[PBEsol] Ti4CN3 in Pm-3m: bulk modulus = 293 GPa